DFT results

formula, symmetry, case, method, remark, theoretical energy gap [eV]
C₁₈H₁₆N₄O₂, "P1̄, No. 2", under 2 GPa, DD-RSH-CAM, -, 3.4
AlLa₂MnSe₆, "Fm3̄m, No. 225", -, AM05, -, 0.0
AgF₃Li₂, "P3̄m1, No. 164", under 4.5 GPa, DFT (r2SCAN), -, 2.7
Sr2ZnPSb, Cmc21, at 4 GPa, DFT (PBEsol), doubtful: the gap is so narrow that the bands may be crossed or inverted, 0.1